When MgAuAl (space group Pnma, orthorhombic) is calculated with r²SCAN, the imaginary part of the dielectric constant due to interband transitions at 0.5 eV is 85, the imaginary part of the dielectric constant due to interband transitions at 0.75 eV is 75, the imaginary part of the dielectric constant due to interband transitions at 1 eV is 53, the imaginary part of the dielectric constant due to interband transitions at 1.25 eV is 37, the imaginary part of the dielectric constant due to interband transitions at 1.5 eV is 24 and the imaginary part of the dielectric constant due to interband transitions at 2 eV is 13.

We ran r²SCAN on Zr4TiSiSb2 (space group I4/mcm, tetragonal) and found that its imaginary part of the dielectric constant due to interband transitions at 0.5 eV is 59, its imaginary part of the dielectric constant due to interband transitions at 0.75 eV is 47, its imaginary part of the dielectric constant due to interband transitions at 1 eV is 38, its imaginary part of the dielectric constant due to interband transitions at 1.25 eV is 28, its imaginary part of the dielectric constant due to interband transitions at 1.5 eV is 22 and its imaginary part of the dielectric constant due to interband transitions at 2 eV is 14.

We ran r²SCAN on thortveitite-type scandium pyrogermanate and found that its elastic tensor component C11 is 247 GPa, its elastic tensor component C12 is 118 GPa, its elastic tensor component C13 is 121 GPa, its elastic tensor component C22 is 201 GPa, its elastic tensor component C23 is 124 GPa and its elastic tensor component C33 is 242 GPa.

When Rb3DyV2O8 (space group P-3m1) is calculated with r²SCAN, the enthalpy of formation is -2.80 eV per atom.

We ran r2SCAN shifted to the HSE06 gap on LiTlCrO4 (space group P6_3, hexagonal) and found that its zero-frequency electronic refractive index is 2.06, its electronic part of the relative permittivity (ε_el) is 4.25, its refractive index at 589 nm is 2.16, its static electronic birefringence is 0.017, its birefringence at 589 nm is 0.022 and its ν_d is 14.

When La2GaGe (space group P21/m) is calculated with r²SCAN, the magnitude of the Ge quadrupole coupling constant is 27.0 MHz and the highest zero-field quadrupole resonance frequency of the Ge nuclei is 4.33 MHz.

When Na3Ho3HfS8 (space group R-3m, rhombohedral) is calculated with r²SCAN, the magnitude of the Hf quadrupole coupling constant is 133 MHz and the highest zero-field quadrupole resonance frequency of the Hf nuclei is 28.6 MHz.

We ran r²SCAN on Pd12InSn3 (space group P4/mmm, tetragonal) and found that its 4d-projected electron count per Pd site in the occupied bands is 9.4, its centroid of the occupied Pd 4d PDOS (E_F = 0) is -2.58 eV, its 5s-projected electron count per In site in the occupied bands is 1.1, its centroid of the occupied In 5s PDOS (E_F = 0) is -5.82 eV, its 5p-projected electron count per In site in the occupied bands is 1.9 and its centroid of the occupied In 5p PDOS (E_F = 0) is -3.57 eV.

We ran r²SCAN on defect chalcopyrite zinc thiogallate and found that its normalized first moment of the occupied S 3p projected density of states about the VBM is -2.28 eV.

When Ca4IrPt (space group C2/c, monoclinic) is calculated with r²SCAN, the ρλ along the worst axis is 41.7 ×10⁻¹⁶ Ω m².

When MgPtAg2 (space group P4/mmm, tetragonal) is calculated with r²SCAN, the N_5d(E_F) of Pt in states/(eV·Pt atom) is 0.16 and the N_4d(E_F) of Ag in states/(eV·Ag atom) is 0.043.

When Nd2Bi (space group I4/mmm, tetragonal) is calculated with r2SCAN+rVV10, the ρλ along the worst axis is 42.3 ×10⁻¹⁶ Ω m² and the degree of spin polarization of the current is 32 %.